Relaxed structures from a DFT study of Mo(HF)(NH)F4 adsorbed on Mo/N-terminated β-Mo2N(001)

They can include metastable forms and reference structures, such as a clean host or a free molecule. Learned potentials proposed many of the starting structures, and made any amorphous part.

A slab (F5H2Mo73N37), relaxed in rev-vdW-DF2 with the first 72 atoms held:
117
Lattice="12.0037 0 0 -3.0009 9.0027 0 0 0 27.5" pbc="T T F"
Mo 1.511 1.5 6
Mo 7.512 1.5 6
Mo -1.49 4.501 6
Mo 4.511 4.501 6
Mo 1.51 7.502 6
Mo 7.512 7.502 6
N 0.01 0 6.094
N 6.012 0 6.094
N 3.011 3.001 6.094
N 9.013 3.001 6.094
N 0.01 6.002 6.094
N 6.012 6.002 6.094
Mo 4.511 1.5 6.189
Mo 10.513 1.5 6.189
Mo 1.511 4.501 6.189
Mo 7.512 4.501 6.189
Mo -1.49 7.502 6.189
Mo 4.511 7.502 6.189
Mo 3.011 0 7.997
Mo 9.013 0 7.997
Mo 0.01 3.001 7.997
Mo 6.012 3.001 7.997
Mo 3.011 6.002 7.997
Mo 9.013 6.002 7.997
N 1.511 1.5 8.091
N 7.512 1.5 8.091
N -1.49 4.501 8.091
N 4.511 4.501 8.091
N 1.51 7.502 8.091
N 7.512 7.502 8.091
Mo 0.01 0 8.185
Mo 6.012 0 8.185
Mo 3.011 3.001 8.185
Mo 9.013 3.001 8.185
Mo 0.01 6.002 8.185
Mo 6.012 6.002 8.185
Mo 4.511 1.5 9.993
Mo 10.513 1.5 9.993
Mo 1.511 4.501 9.993
Mo 7.512 4.501 9.993
Mo -1.49 7.502 9.993
Mo 4.511 7.502 9.993
N 3.011 0 10.088
N 9.013 0 10.088
N 0.01 3.001 10.088
N 6.012 3.001 10.088
N 3.011 6.002 10.088
N 9.013 6.002 10.088
Mo 1.511 1.5 10.182
Mo 7.512 1.5 10.182
Mo -1.49 4.501 10.182
Mo 4.511 4.501 10.182
Mo 1.51 7.502 10.182
Mo 7.512 7.502 10.182
Mo 0.01 0 11.99
Mo 6.012 0 11.99
Mo 3.011 3.001 11.99
Mo 9.013 3.001 11.99
Mo 0.01 6.002 11.99
Mo 6.012 6.002 11.99
N 4.511 1.5 12.084
N 10.513 1.5 12.084
N 1.511 4.501 12.084
N 7.512 4.501 12.084
N -1.49 7.502 12.084
N 4.511 7.502 12.084
Mo 3.011 0 12.178
Mo 9.013 0 12.178
Mo 0.01 3.001 12.178
Mo 6.012 3.001 12.178
Mo 3.011 6.002 12.178
Mo 9.013 6.002 12.178
N -0.002 0.01 14.032
N 9.007 2.997 14.027
Mo 1.528 1.476 14.15
N 3.021 2.989 14.059
Mo -1.493 4.511 14.052
N 0.003 5.997 14.149
N 6.012 5.995 14.054
Mo 1.525 7.495 14.109
Mo 7.466 7.534 14.091
N 3.031 9.002 14.054
Mo 7.519 1.508 14.163
Mo 7.441 4.414 14.237
Mo 4.522 4.51 14.184
Mo -1.43 7.54 14.204
Mo 4.507 1.486 14.265
Mo 10.492 1.491 14.263
Mo 1.518 4.508 14.258
Mo 4.524 7.481 14.279
Mo 3.033 0.019 15.944
Mo 0.039 2.992 15.959
Mo 2.987 3.005 16.043
Mo 5.972 2.969 15.967
Mo 2.991 5.983 15.966
Mo 9.078 6.079 15.966
Mo -2.97 8.982 16.011
Mo 3.013 8.961 16.044
Mo 6.003 8.978 15.969
Mo 8.868 2.918 16.07
N 10.439 4.311 16.139
Mo 6.076 5.916 16.098
N 7.48 7.519 16.243
N 7.425 1.426 16.349
N 1.538 1.468 16.322
N 4.498 4.484 16.342
Mo -0.083 6.149 16.262
N 1.514 7.499 16.264
N -1.728 6.878 17.441
F -0.24 3.311 18.066
F 9.068 3.292 18.12
Mo -1.594 4.942 18.071
H -1.755 7.608 18.17
F 6.578 5.683 18.362
F 0.254 5.81 18.407
H 7.521 5.626 18.704
F 8.888 5.57 19.248
